First-principles data

[LDA] cubic ZrOS, N_O defect, doped with 25% nitrogen: unit cell dimension a = 5.648 Å, average distance from the dopant site to its 3 nearest neighbors = 2.062 Å, volumetric strain based on volume per atom = 0.243 %
[HSEsol] InGa₄As₅ (space group Imm2), (100) surface, 6.2 Å thick film: calculated minimum direct band gap = 1.133 eV; vs expt.: Ga0.8In0.2As (alloy, F-43m): band gap = 1.13 eV (film, 300 K, direct; epitaxial single crystal on (100) GaAs, n = 1e17-1e18 cm-3, electroreflectance)
[PW91] cuprite-type Ag₂O, P_O defect, substituted fraction x = 1/8: calculated electronic gap between occupied and empty levels = 0.000 eV
[LDA] InGaNAs (space group P3m1): unit cell dimension a = 3.538 Å, unit-cell edge length c = 6.623 Å, crystal density = 6.325 g/cc, avg. NN distance r_NN = 2.209 Å, separation of the closest pair of atoms = 2.093 Å
[WC] SrH₂, (111)-oriented slab, thickness ≈ 10 Å, Cl substituted for the outermost H: ionization potential (IP) = 6.23 eV
[PBE] InBPSb (space group P3m1), (112̄0) surface, 7.9 Å thick film: electron affinity (EA) = 3.91 eV
[r2SCANh] TaVO5 (space group P21/m), (010) surface, 5.6 Å film: calculated band gap = 3.28 eV
[PBE] Cs₂MnH₆ (space group Fm3̄m): highest Γ-point phonon frequency of the simulation cell = 1654 cm⁻¹, largest atomic spin magnetic moment = 3.525 Bohr magnetons, Poisson's ratio (Voigt–Reuss–Hill average) = 0.287, longitudinal wave velocity of the polycrystalline aggregate = 2.566 km/s, polycrystalline shear wave velocity = 1.402 km/s, θ_D^el = 168.2 K